Computed values

| Crystal | Symmetry | System | Functional | Result |
|---|---|---|---|---|
| MnPd5P | P4/mmm | on the lattice of MnNi5P | PBEsol+DMFT | largest local d moment surviving at long times in the paramagnet 3.711 μ_B; instantaneous d-shell moment (maximum over sites) 3.837 μ_B |
| CdRh$_2$Nd | Pmma, no. 51 | - | PBEsol+DMFT | largest local d moment surviving at long times in the paramagnet 0.127 μ_B; instantaneous d-shell moment (maximum over sites) 1.224 μ_B; ratio of the quasiparticle effective mass to the band mass 1.157 |
| CrRbS$_2$ | C2/c, no. 15 | - | PBEsol+DMFT | largest local d moment surviving at long times in the paramagnet 2.309 μ_B; instantaneous d-shell moment (maximum over sites) 2.862 μ_B |
| Mo$_3$CrC$_2$N$_2$ | P3m1, no. 156 | - | PBEsol+DMFT | largest local d moment surviving at long times in the paramagnet 0.149 μ_B; instantaneous d-shell moment (maximum over sites) 1.901 μ_B; ratio of the quasiparticle effective mass to the band mass 1.149 |
| Mn2Fe3Al4 | P-3m1 | at 12 GPa | PBEsol+DMFT | largest local d moment surviving at long times in the paramagnet 1.972 μ_B; instantaneous d-shell moment (maximum over sites) 2.569 μ_B; ratio of the quasiparticle effective mass to the band mass 3.455 |
| Ni$_2$MgO$_3$ | C2/m, no. 12 | - | PBEsol+DMFT | largest local d moment surviving at long times in the paramagnet 1.889 μ_B; instantaneous d-shell moment (maximum over sites) 1.917 μ_B |
| NiLiNa$_2$H$_6$ | Fm-3m, no. 225 | - | PBEsol+DMFT | largest local d moment surviving at long times in the paramagnet 0.124 μ_B; instantaneous d-shell moment (maximum over sites) 1.005 μ_B; ratio of the quasiparticle effective mass to the band mass 1.147 |
| In$_3$AlRh$_2$Cu$_2$Fe$_4$Hf$_4$ | Fmm2, no. 42 | biaxial ε$_∥$ = -0.5%, (001) plane | PBEsol+DMFT | largest local d moment surviving at long times in the paramagnet 0.845 μ_B; instantaneous d-shell moment (maximum over sites) 1.846 μ_B; ratio of the quasiparticle effective mass to the band mass 1.903 |
| BaSrNi2Zn2Ge4 | C222 | at 4 GPa | PBEsol+DMFT | largest local d moment surviving at long times in the paramagnet 0.080 μ_B; instantaneous d-shell moment (maximum over sites) 0.966 μ_B; ratio of the quasiparticle effective mass to the band mass 1.198 |
| GaNi$_2$Co | P4/mmm, no. 123 | - | PBEsol+DMFT | largest local d moment surviving at long times in the paramagnet 0.872 μ_B; instantaneous d-shell moment (maximum over sites) 1.569 μ_B; ratio of the quasiparticle effective mass to the band mass 2.224 |
| SnCoLa$_5$ | P4/mmm, no. 123 | biaxial ε$_∥$ = -3.6%, (001) plane | PBEsol+DMFT | largest local d moment surviving at long times in the paramagnet 0.167 μ_B; instantaneous d-shell moment (maximum over sites) 1.481 μ_B; ratio of the quasiparticle effective mass to the band mass 1.052 |
| VBaSbO$_6$ | P312, no. 149 | at the lattice parameters of BaTaSbO$_6$ | PBEsol+DMFT | largest local d moment surviving at long times in the paramagnet 0.000 μ_B; instantaneous d-shell moment (maximum over sites) 1.433 μ_B |
| InFe$_4$Ti | F-43m, no. 216 | biaxial ε$_∥$ = +0.8%, (111) plane | PBEsol+DMFT | largest local d moment surviving at long times in the paramagnet 1.119 μ_B; instantaneous d-shell moment (maximum over sites) 2.051 μ_B; ratio of the quasiparticle effective mass to the band mass 2.580 |
| V₂WCN₂ | I4/mmm, tetragonal | - | PBEsol+DMFT | largest local d moment surviving at long times in the paramagnet 0.598 μ_B; instantaneous d-shell moment (maximum over sites) 1.847 μ_B; ratio of the quasiparticle effective mass to the band mass 1.636 |
| VGe$_2$ | P6$_2$22, no. 180 | biaxial ε$_∥$ = +1%, (0001) plane | PBEsol+DMFT | largest local d moment surviving at long times in the paramagnet 0.305 μ_B; instantaneous d-shell moment (maximum over sites) 1.917 μ_B; ratio of the quasiparticle effective mass to the band mass 1.306 |
| MoWRuO$_8$ | Cm, no. 8 | biaxial ε$_∥$ = -0.75%, (100) plane | PBEsol+DMFT | largest local d moment surviving at long times in the paramagnet 0.312 μ_B; instantaneous d-shell moment (maximum over sites) 1.580 μ_B; ratio of the quasiparticle effective mass to the band mass 1.233 |
| AuCu2GaS4 | I-42m | -1% biaxial strain in the (001) plane | PBEsol+DMFT | largest local d moment surviving at long times in the paramagnet 0.019 μ_B; instantaneous d-shell moment (maximum over sites) 0.419 μ_B; ratio of the quasiparticle effective mass to the band mass 1.007 |
| Fe$_2$CrCSn | P4/mmm, no. 123 | - | PBEsol+DMFT | largest local d moment surviving at long times in the paramagnet 0.962 μ_B; instantaneous d-shell moment (maximum over sites) 2.107 μ_B; ratio of the quasiparticle effective mass to the band mass 2.444 |
| Co$_3$Ta | R-3m, no. 166 | - | PBEsol+DMFT | largest local d moment surviving at long times in the paramagnet 0.250 μ_B; instantaneous d-shell moment (maximum over sites) 1.447 μ_B; ratio of the quasiparticle effective mass to the band mass 1.500 |
| VTiHfSe$_6$ | P3m1, no. 156 | - | PBEsol+DMFT | largest local d moment surviving at long times in the paramagnet 1.124 μ_B; instantaneous d-shell moment (maximum over sites) 2.087 μ_B; ratio of the quasiparticle effective mass to the band mass 1.939 |
| 2H-VTe2 | P63/mmc | - | PBEsol+DMFT | largest local d moment surviving at long times in the paramagnet 0.801 μ_B; instantaneous d-shell moment (maximum over sites) 2.016 μ_B; ratio of the quasiparticle effective mass to the band mass 1.834 |
| Fe$_2$CuSe$_4$ | C2/m, no. 12 | - | PBEsol+DMFT | largest local d moment surviving at long times in the paramagnet 1.908 μ_B; instantaneous d-shell moment (maximum over sites) 2.428 μ_B; ratio of the quasiparticle effective mass to the band mass 3.410 |
| Zr2VS4Se2 | P3m1 | at 6 GPa | PBEsol+DMFT | largest local d moment surviving at long times in the paramagnet 0.580 μ_B; instantaneous d-shell moment (maximum over sites) 1.886 μ_B; ratio of the quasiparticle effective mass to the band mass 1.471 |
| CuPt$_2$Co | P4/mmm, no. 123 | - | PBEsol+DMFT | largest local d moment surviving at long times in the paramagnet 1.367 μ_B; instantaneous d-shell moment (maximum over sites) 1.812 μ_B; ratio of the quasiparticle effective mass to the band mass 2.531 |
| FeBiO$_3$ | P4mm, no. 99 | uniaxial strain ε = +2.4% along [110] | PBEsol+DMFT | largest local d moment surviving at long times in the paramagnet 4.667 μ_B; instantaneous d-shell moment (maximum over sites) 4.697 μ_B |
| Sn$_4$TiC$_5$ | P3m1, no. 156 | - | PBEsol+DMFT | largest local d moment surviving at long times in the paramagnet 0.038 μ_B; instantaneous d-shell moment (maximum over sites) 1.446 μ_B |
| MnZr$_2$Mg$_2$ | I4/mmm, no. 139 | - | PBEsol+DMFT | largest local d moment surviving at long times in the paramagnet 0.266 μ_B; instantaneous d-shell moment (maximum over sites) 1.857 μ_B; ratio of the quasiparticle effective mass to the band mass 1.108 |
| D03 Fe$_3$Si | - | - | PBEsol+DMFT | largest local d moment surviving at long times in the paramagnet 2.356 μ_B; instantaneous d-shell moment (maximum over sites) 2.617 μ_B |
| IrMnSc | Imma, no. 74 | - | PBEsol+DMFT | largest local d moment surviving at long times in the paramagnet 1.946 μ_B; instantaneous d-shell moment (maximum over sites) 2.684 μ_B |
| Pb$_3$RhBa | I4mm, no. 107 | - | PBEsol+DMFT | largest local d moment surviving at long times in the paramagnet 0.046 μ_B; instantaneous d-shell moment (maximum over sites) 1.123 μ_B; ratio of the quasiparticle effective mass to the band mass 1.043 |
| Al$_4$Fe$_5$Cr | P4/mmm, no. 123 | uniaxial strain ε = +0.75% along [001] | PBEsol+DMFT | largest local d moment surviving at long times in the paramagnet 0.577 μ_B; instantaneous d-shell moment (maximum over sites) 2.008 μ_B; ratio of the quasiparticle effective mass to the band mass 1.641 |
| FeCaSrGeO$_6$ | F-43m, no. 216 | - | PBEsol+DMFT | largest local d moment surviving at long times in the paramagnet 3.812 μ_B; instantaneous d-shell moment (maximum over sites) 3.965 μ_B |